Simulation summary

compound  space group  functional  ΔE<sub>g</sub> (smallest vertical gap minus band gap, HSE06 with SOC) [eV]  decrease in the HSE06 bandgap on including SOC [eV]
PMW  Fm-3m, #225  HSE06 with spin-orbit coupling  0.00  0.10
MoB2P4  R3m  HSE06 with spin-orbit coupling  0.20  0.11